First-principles data

When tetragonal Pt9ZnSn2 intermetallic (P4/mmm) is calculated with DFT-r2SCAN, the DOS(EF) is 0.58 per eV per atom.
When tetragonal Sc2PtAlS (scandium platinum aluminum sulfide) (P4/nmm) is calculated with DFT-r2SCAN, the DOS(EF) is 0.54 per eV per atom.